Simulation summary

Task: estimate the MACE-MPA-0 (machine-learned potential) result for Ta4IrRhCo2 (#38) (remark: without LO-TO splitting).
Answer: highest-frequency Γ mode without LO–TO splitting 179 cm⁻¹

Task: estimate the SOGGA result for rock-salt YN (Fm-3m) (remark: without LO-TO splitting).
Answer: highest-frequency Γ mode without LO–TO splitting 195 cm⁻¹